First-principles data

r2SCAN+rVV10 predicts that the band of the O-H stretch of OH bonded to Zn (one mode per cell) at the reacting site after the step O-H* + HfCl4 → O-HfCl3* + HCl on hydroxylated (0001) surface of wurtzite ZnO with 5.6 bridging OH groups per nm² (lateral cell size 1.1 nm²) (remark: such values missed their lab check in r2SCAN+rVV10; the slab has an unscreened polarization field; the product may have lower forms) has a harmonic frequency of 3808 cm-1, an anharmonic vibrational frequency in the Morse approximation of 3620 cm-1 and a harmonic wavenumber after deuteration (H → D) of 2772 cm-1.
GGA-PBEsol predicts that the band of the S-C stretch of CH2 bonded to C and S (one mode per cell) at the reacting site after the step EtSH → SEt* + H* (EtSH dissociates at a bond to H) on bare Mo(110) (1.1 nm² cell) (remark: such values missed their lab check in r2SCAN+rVV10; the product may have lower forms) has a harmonic frequency of 609 cm-1.
GGA-PBEsol predicts that the Si_Ge–O_i center in diamond-cubic germanium (at the measured lattice, charge 0, Cs symmetry, local vibrational mode: the 2nd highest of 4) has an ω_harm (64-site cell, 1 k-point) of 477 cm-1.
HSE06-D3(BJ) predicts that the band of the Al-O stretch of OH bonded to Al (mixed with the bend of OH bonded to Al; motion of the slab's own bonds; 4 modes per cell) at the reacting site before the step O-H* + HfCl4 → O-HfCl3* + HCl on OH/H-terminated AlN(10-10) (one OH on each surface Al, one H on each surface N) (lateral cell size 0.9 nm²) has a harmonic freq. (intensity-weighted avg.) of 795 cm-1.
PBEsol at r2SCAN's lattice predicts that P on N's site next to S on N's site in wurtzite GaN in P63mc (charge +1, C1 symmetry, local vibrational mode: the highest of 3, in a phonon gap) (remark: its lab check passed, but had no case like this) has a harmonic vibrational frequency of 484 cm-1.
r2SCAN+rVV10 predicts that the band of the bend of SiH bonded to three Si (8 modes per cell) at the reacting site after the step Si-H* + Hf(MeCp)2Me(OMe) → Si-Hf(MeCp)2(OMe)* + CH4 on H–Si(100)(2×1) with one Si–H bond per dimer atom (lateral cell size 1.2 nm²) (remark: the product may have lower forms) has a harmonic freq. (intensity-weighted avg.) of 626 cm-1 and a harmonic wavenumber after deuteration (H → D) of 462 cm-1.
r2SCAN+rVV10 gives the band of the antisymmetric Hf-O stretch of O bonded to two Hf and Mo (mixed with the antisymmetric Mo-O stretch of O bonded to two Hf and Mo; the higher in wavenumber of 2 such; one mode per cell) at the reacting site after the step O-H* + O-MoO2Cl* → (O)2MoO2* + HCl (earlier: MoO2Cl2 binds at O-H and loses Cl as HCl) on hydroxylated (001)-oriented monoclinic HfO2 surface with 7.6 × 10¹⁴ bridging OH/cm² (lateral cell size 1.1 nm²) (remark: such values missed their lab check in r2SCAN+rVV10; the product may have lower forms) a harmonic frequency of 655 cm-1 and a harmonic wavenumber after deuteration (H → D) of 663 cm-1.
rev-vdW-DF2 predicts that the band of the symmetric Ir-Al stretch of Al bonded to two C and three Ir (one mode per cell) at the reacting site before the step Cl* + AlMe2* → AlMe2Cl (earlier: AlMe2Cl monomer dissociates at its bond to Cl) on bare Ir(111) surface (lateral cell size 1.0 nm²) (remark: such values missed their lab check in r2SCAN+rVV10) has a harmonic frequency of 297 cm-1.